Calculations on AlPdNi (P4/mbm, tetragonal) (superlattice with 1/1 periodicity) with LDA yield a D(E) averaged from about 0.4 eV below to about 0.4 eV above EF of 0.549 states/eV per atom. Calculations on GaAl4Co4Ge (P-3m1, trigonal) (superlattice with 1/1 periodicity) with PBEsol yield a D(E) averaged from about 0.4 eV below to about 0.4 eV above EF of 0.698 states/eV per atom. Calculations on Mo6AlPt (P-4m2) (2 + 2 superlattice) with PBEsol yield a D(E) averaged from about 0.4 eV below to about 0.4 eV above EF of 0.765 states/eV per atom. With r2SCAN, we obtain for SrLaAu4Sn4 (P4mm) (1 + 1 superlattice) a D(E) averaged from about 0.4 eV below to about 0.4 eV above EF of 0.371 states/eV per atom. With PBEsol, we obtain for Al4Au3SrBaAs (Pmm2, orthorhombic) (superlattice with 1/1 periodicity) a D(E) averaged from about 0.4 eV below to about 0.4 eV above EF of 0.472 states/eV per atom and a highest zone-center phonon frequency of the computed cell of 297.4 cm^-1. Calculations on GaPd2Ba (R-3m, rhombohedral) with PBEsol yield a D(E) averaged from about 0.4 eV below to about 0.4 eV above EF of 0.467 states/eV per atom. Calculations on Ag2Ga (Cmcm) with mBEEF yield a D(E) averaged from about 0.4 eV below to about 0.4 eV above EF of 0.271 states/eV per atom. Calculations on GaAlFe4Ti2 (P4/mmm, tetragonal) (superlattice with 1/1 periodicity) with LDA yield a D(E) averaged from about 0.4 eV below to about 0.4 eV above EF of 1.066 states/eV per atom, a near-EF spin polarization of -38.44 % and a largest single-site spin moment (m_max) of 0.402 μ_B. With vdW-DF3-opt2, we obtain for AuCuLaGe2 (I-4m2, tetragonal) a D(E) averaged from about 0.4 eV below to about 0.4 eV above EF of 0.268 states/eV per atom. Calculations on BaSrMg2Si2 (P4mm) with AM05 yield a D(E) averaged from about 0.4 eV below to about 0.4 eV above EF of 0.156 states/eV per atom. With AM05, we obtain for In2Ni (I4/mcm, tetragonal) a D(E) averaged from about 0.4 eV below to about 0.4 eV above EF of 0.479 states/eV per atom. Measurements on ZrC (Fm-3m) find a shear modulus of 163.5 GPa (isotropic average), a Young's modulus of 400 GPa (B1), a C11 of 472 GPa (cubic, single crystal, 298 K), a C12 of 98.7 GPa (cubic, single crystal, 298 K) and a C44 of 159.3 GPa (single crystal, 298 K, carbon-deficient, ZrC0.89 to ZrC0.94). With HSE06, we obtain for rocksalt ZrC (Fm-3m, cubic) a D(E) averaged from about 0.4 eV below to about 0.4 eV above EF of 0.113 states/eV per atom, a Voigt–Reuss–Hill shear modulus of 182.5 GPa, a Young's modulus (Voigt–Reuss–Hill average) of 436.2 GPa, an elastic tensor component C11 of 496.7 GPa, an elastic tensor component C12 of 109.1 GPa and an elastic tensor component C44 of 175.4 GPa. Calculations on PbInTi4 (Amm2, orthorhombic) (superlattice with 1/1 periodicity) with PBEsol (remark: doubtful: it relaxed to a cell whose proportions differ from the given one's by over 8%) yield a D(E) averaged from about 0.4 eV below to about 0.4 eV above EF of 1.122 states/eV per atom. With PBEsol+SOC, we obtain for CuNiPtFe (I-4m2, tetragonal) a D(E) averaged from about 0.4 eV below to about 0.4 eV above EF of 0.660 states/eV per atom, a largest single-site spin moment (m_max) of 2.967 μ_B and a highest atom-resolved orbital moment mL in absolute value of 0.080 μ_B. With optPBE-vdW, we obtain for Co2Ti2SiGe (Pmc2_1, orthorhombic) (superlattice with 4/4 periodicity) a D(E) averaged from about 0.4 eV below to about 0.4 eV above EF of 0.771 states/eV per atom. With r2SCAN, we obtain for YGe3 (Cmcm, orthorhombic) a D(E) averaged from about 0.4 eV below to about 0.4 eV above EF of 0.300 states/eV per atom. With HSE06, we obtain for Ni5Ti (Cmmm, orthorhombic) a D(E) averaged from about 0.4 eV below to about 0.4 eV above EF of 0.582 states/eV per atom. With PBEsol, we obtain for AlPd2 (I4/mcm, tetragonal) a D(E) averaged from about 0.4 eV below to about 0.4 eV above EF of 0.366 states/eV per atom. Calculations on Ni2SrBaS6 (P-6m2, hexagonal) (superlattice with 1/1 periodicity) with r2SCAN+rVV10 (remark: doubtful: the average over energy may be far from the value at the Fermi level itself, and can even change the other way) yield a D(E) averaged from about 0.4 eV below to about 0.4 eV above EF of 0.388 states/eV per atom. With r2SCAN+SOC, we obtain for Sc3BiSbTe (P2/c) (2 + 2 superlattice) a D(E) averaged from about 0.4 eV below to about 0.4 eV above EF of 0.446 states/eV per atom. With HSE12s, we obtain for Ni2YSiGe (P4/nmm, tetragonal) (superlattice with 1/1 periodicity) a D(E) averaged from about 0.4 eV below to about 0.4 eV above EF of 0.369 states/eV per atom. Calculations on AlCuV (P4/nmm, tetragonal) with optB88-vdW yield a D(E) averaged from about 0.4 eV below to about 0.4 eV above EF of 0.582 states/eV per atom. With PBEsol, we obtain for NiIrCr (P2_1/m, monoclinic) a D(E) averaged from about 0.4 eV below to about 0.4 eV above EF of 0.877 states/eV per atom. With r2SCAN, we obtain for FeWTa2 (P4/mmm, tetragonal) a D(E) averaged from about 0.4 eV below to about 0.4 eV above EF of 0.682 states/eV per atom, a near-EF spin polarization of 20.44 %, a largest single-site spin moment (m_max) of 1.817 μ_B and an orbital part of the moment on the most strongly magnetic element of 0.098 μ_B.